r²SCAN+U shifted to the HSE06 gap gives Sr₆MgW₄O₁₈ (P1) a RI (long-wavelength limit) of 2.03, a high-frequency dielectric constant of 4.11, an optical constant n at 589 nm of 2.06, an optical anisotropy Δn in the long-wavelength limit of 0.048, a birefringence Δn at 589 nm of 0.168 and an absorption threshold for vertical transitions at α = 1 μm⁻¹ of 1.86 eV.
r²SCAN+rVV10 predicts that CsSeO₂F (P2₁/m) has a hole effective mass at 26° from [101] of 3.2 m_e, a hole effective mass at 2° from [101̄] of 4.7 m_e and a b-axis hole mass m_h,b of 8.5 m_e.
DFT-r2SCAN predicts that V₂Pt₉Al (P4/mmm) has a mean atomic volume of 14.8 Å^3/atom.
DFT-r2SCAN gives NdCu₂Ge₂ (I4/mmm) a real part of the relative permittivity at 633 nm of -0.75 and an imaginary relative permittivity (2nk) at 633 nm of 17.
DFT-r2SCAN gives Ca₂Ni₂Ge₂N (C2/m) a principal component of the electric field gradient at the nitrogen site of -1.15 ×10²¹ V/m², a N quadrupolar asymmetry parameter η_Q of 0.82, a N NQCC (absolute value) of 0.570 MHz and a highest N NQR frequency of 0.545 MHz.
DFT-r2SCAN gives Zr₃RuIr₂ (Cmmm) a mean Bader charge on zirconium atoms of 1.65 e, a mean Bader charge on ruthenium atoms of -1.31 e and a mean Bader charge on iridium atoms of -1.82 e.
r²SCAN+rVV10 gives Rb₃Cu₃P₂ (R3̄m) a m_e* (DOS) of 0.98 m_e, an effective density of states at the conduction band edge at room temperature of 2.4e+19 per cm³, an energy difference between the first and second conduction bands of 1.06 eV, an effective hole mass of 1.4 m_e, a m*_DOS,h of 3.5 m_e and a valence band effective density of states N_v at room temperature of 1.6e+20 per cm³.
DFT-r2SCAN gives RhSbP (P21/c) a single-crystal elastic constant C11 of 269 GPa, a single-crystal elastic constant C12 of 73.9 GPa, a single-crystal elastic constant C13 of 76.4 GPa, a single-crystal elastic constant C22 of 325 GPa, a single-crystal elastic constant C23 of 65.5 GPa and a single-crystal elastic constant C33 of 274 GPa.
DFT-r2SCAN gives Ba₂Pd₄InSb₃ (P4̄m2) a width of the energy range where the principal components of Re ε differ in sign of 0.00 eV and an interband ε_2 averaged over 800–2500 nm of 28.
DFT-HSE06 predicts that MgPtIrO6 (P-31c) has a computed lowest direct bandgap of 1.29 eV.
DFT-r2SCAN predicts that Sr₂Cu₆Sb₅ (I4/mmm) has an imaginary part of the interband dielectric function at 3 eV of 14 and an imaginary part of the interband dielectric function at 5 eV of 8.3.
DFT-r2SCAN gives HfZrGa (Fmmm) an unscreened plasma energy of the conduction electrons of 3.95 eV, a lowest principal unscreened plasma frequency of 3.09 eV, a lowest plasmon excitation energy of 16.53 eV, a solar absorptivity of the opaque material of 44 %, a daylight transmittance of a 10 nm film of 31 % and a width of the energy range where the principal components of Re ε differ in sign of 0.00 eV.